gas-phase EI fragmentation GeH2(OH2) + e⁻ → [GeH(OH2)]⁺ + H + 2e⁻
functional: B2GP-PLYP-D3(BJ)//ωB97X-D3(BJ)
remark: not checked against measurements
thermochemical threshold energy at 0 K: 9.31 eV

gas-phase dissociative electron attachment e⁻ + NiF(acac) → NiF + acac⁻, acac: acetylacetonato
functional: ωB97M-V//ωB97X-D3(BJ)
remark: not checked against measurements
thermochemical threshold energy at 0 K: 1.48 eV

gas-phase dissociative ionization e⁻ + BCl2(NEtMe) → BCl(NEtMe) + Cl⁺ + 2 e⁻
functional: CCSD(T)//ωB97X-D3(BJ)
remark: not checked against measurements
thermochemical threshold energy at 0 K: 18.03 eV

the gas-phase dissociative ionization e⁻ + AlH(vinyl) → AlH⁺ + C2H3 + 2 e⁻
functional: ωB97M-V//ωB97X-D3(BJ)
remark: not checked against measurements
thermochemical threshold energy at 0 K: 10.40 eV

gas-phase dissociative ionization e⁻ + GaMe3(PMe3) → GaMe3⁺ + PMe3 + 2 e⁻
functional: PBE0-D3(BJ)//ωB97X-D3(BJ)
remark: not checked against measurements
thermochemical threshold energy at 0 K: 9.27 eV

the gas-phase ion-pair formation e⁻ + Co(CO)2(NO)(N2) → Co(CO)2(N2)⁺ + NO⁻ + e⁻
functional: PBE0-D3(BJ)//ωB97X-D3(BJ)
remark: not checked against measurements
thermochemical threshold energy at 0 K: 8.49 eV

reaction W(CO)5(N2)(g) + e⁻ → W(CO)5⁻(g) + N2(g)
functional: ωB97M-V//ωB97X-D3(BJ)
remark: not checked against measurements
thermochemical threshold energy at 0 K: -1.11 eV

gas-phase dissociative electron attachment e⁻ + PO(OMe) → P(OMe) + O⁻
functional: PBE0-D3(BJ)//ωB97X-D3(BJ)
remark: not checked against measurements
thermochemical threshold energy at 0 K: 5.50 eV

gas-phase dissociative electron attachment e⁻ + Ir(EtCp) → Ir⁻ + EtCp
functional: r2SCAN-D4//ωB97X-D3(BJ)
remark: not checked against measurements
thermochemical threshold energy at 0 K: 1.48 eV

gas-phase ion-pair dissociation e⁻ + LaFCl2 → LaCl2⁺ + F⁻ + e⁻
functional: PBE0-D3(BJ)//ωB97X-D3(BJ)
remark: not checked against measurements
thermochemical threshold energy at 0 K: 9.34 eV

gas-phase dissociative ionization e⁻ + AlMe2(OAc) → AlMe2⁺ + OAc + 2 e⁻
functional: r2SCAN-D4//ωB97X-D3(BJ)
remark: not checked against measurements
thermochemical threshold energy at 0 K: 11.87 eV

gas-phase dissociative ionization e⁻ + SbCl2(OMe) → SbCl(OMe)⁺ + Cl + 2 e⁻
functional: CCSD(T)//ωB97X-D3(BJ)
remark: not checked against measurements
thermochemical threshold energy at 0 K: 11.12 eV

the gas-phase ion-pair formation e⁻ + CF3CHO → CF2CHO⁺ + F⁻ + e⁻, parent molecule: trifluoroacetaldehyde
functional: r2SCAN-D4//ωB97X-D3(BJ)
remark: not checked against measurements
thermochemical threshold energy at 0 K: 10.70 eV

dissociative (e,2e) reaction of gas-phase HCNH leading to neutral HNC and the H⁺ ion, parent molecule: iminomethyl radical
functional: CCSD(T)//ωB97X-D3(BJ)
remark: not checked against measurements
thermochemical threshold energy at 0 K: 14.94 eV

gas-phase reaction e + SiN → Si⁺ + N + 2e, parent molecule: silicon mononitride
functional: r2SCAN-D4//ωB97X-D3(BJ)
remark: not checked against measurements
thermochemical threshold energy at 0 K: 12.82 eV

gas-phase EI fragmentation CHI3 + e⁻ → [CHI2]⁺ + I + 2e⁻
functional: CCSD(T)//ωB97X-D3(BJ)
thermochemical threshold energy at 0 K: 9.60 eV

the gas-phase dissociative electron attachment e⁻ + GaF2Cl → GaF2⁻ + Cl
functional: CCSD(T)//ωB97X-D3(BJ)
remark: not checked against measurements
thermochemical threshold energy at 0 K: 1.27 eV

gas-phase dissociative electron attachment e⁻ + SiMe3(NH2) → SiMe2(NH2) + CH3⁻
functional: CCSD(T)//ωB97X-D3(BJ)
remark: not checked against measurements
thermochemical threshold energy at 0 K: 3.84 eV

dissociative electron ionisation of isolated H3PO3 (products: HOPHO, OH⁺, 2 e⁻), parent molecule: phosphonic acid
functional: ωB97M-V//ωB97X-D3(BJ)
remark: not checked against measurements
thermochemical threshold energy at 0 K: 18.04 eV

the gas-phase dissociative electron attachment e⁻ + Al(CF3) → Al + CF3⁻
functional: B2GP-PLYP-D3(BJ)//ωB97X-D3(BJ)
remark: not checked against measurements
thermochemical threshold energy at 0 K: 1.35 eV

gas-phase dissociative ionization e⁻ + SnHEt2 → SnEt2 + H⁺ + 2 e⁻
functional: B2GP-PLYP-D3(BJ)//ωB97X-D3(BJ)
remark: not checked against measurements
thermochemical threshold energy at 0 K: 15.45 eV

the gas-phase dissociative electron attachment e⁻ + Te(vinyl) → Te + C2H3⁻
functional: CCSD(T)//ωB97X-D3(BJ)
remark: not checked against measurements
thermochemical threshold energy at 0 K: 1.92 eV

gas-phase dissociative electron attachment e⁻ + Hthd → thd + H⁻, parent molecule: 2,2,6,6-tetramethyl-3,5-heptanedione (enol), thd: the neutral radical of the 2,2,6,6-tetramethyl-3,5-heptanedionato ligand
functional: B2GP-PLYP-D3(BJ)//ωB97X-D3(BJ)
remark: not checked against measurements
thermochemical threshold energy at 0 K: 3.65 eV

the gas-phase dissociative electron attachment e⁻ + TiCl3(OH) → TiCl3 + OH⁻
functional: CCSD(T)//ωB97X-D3(BJ)
remark: not checked against measurements; some of this molecule's thresholds have a large triples correction
thermochemical threshold energy at 0 K: 2.76 eV

dissociative (e,2e) reaction of gas-phase AlCl2(NiPr2) leading to neutral AlCl(NiPr2) and the Cl⁺ ion
functional: B2GP-PLYP-D3(BJ)//ωB97X-D3(BJ)
remark: not checked against measurements
thermochemical threshold energy at 0 K: 17.94 eV

gas-phase dissociative electron attachment e⁻ + Te(iPr)F → Te(iPr)⁻ + F
functional: r2SCAN-D4//ωB97X-D3(BJ)
remark: not checked against measurements
thermochemical threshold energy at 0 K: 1.86 eV

gas-phase dissociative electron attachment e⁻ + SiMe2(OtBu) → SiMe2⁻ + OtBu
functional: ωB97M-V//ωB97X-D3(BJ)
remark: not checked against measurements
thermochemical threshold energy at 0 K: 3.34 eV

the gas-phase ion-pair formation e⁻ + YBr3 → YBr2⁺ + Br⁻ + e⁻
functional: CCSD(T)//ωB97X-D3(BJ)
remark: not checked against measurements
thermochemical threshold energy at 0 K: 7.99 eV

gas-phase EI fragmentation CHI + e⁻ → [CI]⁺ + H + 2e⁻
functional: B2GP-PLYP-D3(BJ)//ωB97X-D3(BJ)
remark: this method's mean absolute error is over its lab check's limit; a ground state's spin is unsure
thermochemical threshold energy at 0 K: 11.84 eV

gas-phase dissociative ionization e⁻ + SnEtCl → SnEt + Cl⁺ + 2 e⁻
functional: CCSD(T)//ωB97X-D3(BJ)
remark: not checked against measurements
thermochemical threshold energy at 0 K: 16.86 eV

gas-phase EI fragmentation HfOI2 + e⁻ → [HfI2]⁺ + O + 2e⁻
functional: PBE0-D3(BJ)//ωB97X-D3(BJ)
remark: not checked against measurements
thermochemical threshold energy at 0 K: 14.49 eV

the gas-phase dissociative ionization e⁻ + RuH2(CO) → RuH(CO)⁺ + H + 2 e⁻
functional: PBE0-D3(BJ)//ωB97X-D3(BJ)
remark: not checked against measurements
thermochemical threshold energy at 0 K: 10.80 eV